Calculated properties

Mn2Ba4O7 (Cmce) was studied in r²SCAN+U, where its elastic constant (C11) equals 170 GPa, its elastic constant (C12) equals 61.5 GPa, its elastic constant (C13) equals 66.6 GPa, its elastic constant (C22) equals 158 GPa, its elastic constant (C23) equals 52.5 GPa and its elastic constant (C33) equals 164 GPa.